Calculated properties

formula	space group	method	mass density [g/cm³]	energy above the lowest-energy combination of other phases [meV/atom]	E_coh [eV/atom]
RbLi(NO3)2	P-4m2	DFT (r2SCAN)	1.61	72	3.86